DFT results

At the PBEsol on rescaled r2SCAN geometries level, an unsupported (100) film with a thickness of 0.68 nm, made of Mo3Al (space group Pm-3n) (5-layer slab, Al/Mo-terminated on both sides) (remark: functionals differ widely on its moments) shows a density of states at the Fermi level of 0.745 states/(eV atom).
According to optB88-vdW//rev-vdW-DF2, SiFI2* → SiFI* + I* on the Si-terminated C54-TiSi2(111) surface (remark: the same calculation in rev-vdW-DF2 missed its lab check) has an activation barrier from the adsorbed reactant of 0.09 eV.
At the r²SCAN level, an O atom (bonded to 1 Ga and 2 Zn; to 2 Ga and 2 Zn without the defect; 3.38 Å from the defect) at an O vacancy (charge +2; the missing O was bonded to 1 In and 2 Zn; nearest metals Zn at 2.6 Å, Zn at 2.7 Å, In at 3.1 Å, Zn at 3.5 Å and Ga at 3.6 Å) in amorphous InGaZnO4 (cooled at 270 K/ps) (remark: such values missed their lab check; a learned potential made the glass; includes a lasting rearrangement of the glass) shows a quadrupole coupling C_Q of ¹⁷O of 4.18 MHz and a field-gradient asymmetry η of 0.40.
According to r2SCAN + T-matrix and Boltzmann transport, a W-on-Al substitution (WAl) in sapphire (aluminum(III) oxide) (charge state 0, 3 unpaired spins, isotropic average) (remark: this method missed its lab check; leaves out scattering by the defect's spin or reorientation; may not be converged in the phonon mesh) has a lattice thermal conductivity at 300 K (1e17 defects/cm³) of 39.5 W/(m K), a lattice thermal conductivity at 300 K (1e18 defects/cm³) of 39.1 W/(m K), a lattice thermal conductivity at 300 K (1e19 defects/cm³) of 36.2 W/(m K), a lattice thermal conductivity at 300 K (1e20 defects/cm³) of 25.7 W/(m K) and a lattice thermal conductivity at 300 K (1e21 defects/cm³) of 10.9 W/(m K).
According to LAK + Boltzmann transport with a constant mean free path, Lu3Ni2Ge3 (space group Cmcm) (r2SCAN-relaxed structure, a < b < c) (remark: the same calculation in r2SCAN missed its lab check; so anisotropic that a polycrystal's value can lie far from the mean) has an ordinary weak-field Hall coefficient at 295 K (negative if electron-like) (field along a) of -2.55 ×10⁻¹⁰ m³/C, an ordinary weak-field Hall coefficient at 295 K (negative if electron-like) (field along b) of 8.80 ×10⁻¹⁰ m³/C, an ordinary weak-field Hall coefficient at 295 K (negative if electron-like) (field along c) of 9.46 ×10⁻¹⁰ m³/C and an ordinary weak-field Hall coefficient at 295 K (negative if electron-like) (averaged over directions) of 5.24 ×10⁻¹⁰ m³/C.
At the one-shot HSE06 on r2SCAN+rVV10 orbitals and geometries level, an unsupported 2-cation-layer (100) slab cleaved from ferroelectric o-HfO2 (Pca21) (polar c axis, bare surfaces) (remark: not checked against measurements; the film left that phase as it relaxed, and what it became depends on the search; the k-mesh can miss a band edge) shows an ionisation energy (mean of both faces) of 8.52 eV, an electron affinity (mean of both faces) of 2.62 eV and a calculated band gap (counting any surface states) of 5.9 eV.
According to RPBE, the (10-15) twin boundary in WC-type TaN (remark: not checked against measurements) has a work of separation of 3.67 J/m².
At the harmonic transition-state theory on r2SCAN+rVV10//rev-vdW-DF2 level, H2O* → OH* + H* on Mo(110) precovered with 15.2 O/nm² (1.12 nm² surface supercell) (remark: the same calculation in rev-vdW-DF2 missed its lab check on clean surfaces' barriers; the barrier may be too high, as the path starts above the reactants' lowest state; the surface itself rearranges; the layer rearranges into a higher form than its reference, and a lower one may exist) shows a log10 of the reaction probability per collision from the gas (300 °C, if the layer doesn't block it) of -32.3.
At the scalar-relativistic r2SCAN level, an isolated N⁰–W⁰ atom pair (state: lowest found, energy reference: free atoms) (remark: not checked against measurements; lacks spin-orbit coupling, which matters here) shows an interaction energy (0.8 Å apart) of 134.1 eV, an interaction energy (0.9 Å apart) of 74.59 eV, an interaction energy (1 Å apart) of 40.34 eV, an interaction energy (1.1 Å apart) of 20.26 eV, an interaction energy (1.2 Å apart) of 8.245 eV and an interaction energy (1.3 Å apart) of 1.082 eV.
At the LAK on r2SCAN geometries level, an In atom (bonded to 6 O; 3.62 Å from the defect) at interstitial H (charge -1; as H on metal; nearest metals Zn at 1.7 Å, In at 1.8 Å, Zn at 2.6 Å, Zn at 3.1 Å and Ga at 3.2 Å) in amorphous mixed oxide of indium, gallium and zinc in the atomic proportions 5:1:3 (remark: such values missed their lab check, which had only other elements; a learned potential made the glass; usually not the lowest form at this charge) shows a quadrupole coupling C_Q of ¹¹⁵In of 156 MHz.
According to LAK on r2SCAN geometries, an In atom (bonded to 6 O; 3.13 Å from the defect) at an O vacancy holding two H (charge 0; as two H on metals; the missing O was bonded to 3 In and 1 Ga; nearest metals In at 2.2 Å, In at 2.2 Å, In at 2.2 Å, Ga at 2.3 Å and In at 3.1 Å) in amorphous In-Ga-Zn oxide (In:Ga:Zn = 4:1:1) (remark: such values missed their lab check, which had only other elements; a learned potential made the glass) has a quadrupole coupling C_Q of ¹¹⁵In of 124 MHz.
According to PBEsol on r2SCAN geometries, the antiphase boundary with (001) as its boundary plane in Ni3Ga (space group Pm-3m) (one half-crystal displaced by 1/2[110] relative to the other) (remark: the same calculation in r2SCAN missed its lab check) has a fault energy of -29.4 mJ/m².
According to HSE, Ru at an interstitial site (Ru_i) in t-tellurium (remark: a lower state may be missing; a charge may not be stable; this method missed its lab check) has a highest stable charge of 2 e.
At the r²SCAN level, an O interstitial complexed with a Hf-on-In substitution (O_i–Hf_In) in bixbyite diindium trioxide (space group Ia-3) (charge +1, C1 symmetry, local vibrational mode: the highest of 2, mainly a stretch of O-O) shows a share of the mode's kinetic energy (on an O 1.48 Å from the defect's O) of 0.50, a share of the mode's kinetic energy (on the defect's O) of 0.49 and an angle of the motion from a ⟨110⟩ direction (for the defect's O) of 15 degrees.
According to rev-vdW-DF2//r2SCAN+rVV10, the reaction GeCl2(g) + Cl* → GeCl3* (insertion in a surface bond) at a surface Ge atom next to Si on Cl-covered Si(001)-2×1 (2.36 nm² cell) (remark: not checked against measurements) has an activation barrier (from the adsorbed state) of 0.64 eV, a transition-state energy (relative to the separated reactants) of 0.28 eV, a reverse barrier of 0.75 eV and an overall barrier (largest rise from any state to a later one) of 0.64 eV.
At the r2SCAN+rVV10 level, polar orthorhombic (Pca21) ZrO2 with Si on 6.25% of the cation sites ((001) film at -1% biaxial strain, one quasi-random Zr30Si2O64 cell, uniform polarization reversal with oxygen crossing the cation planes, through Pbcm) shows a mean travel of the anions relative to the cations of 0.832 Å and an effective charge of an anion over its travel of -2.01 e.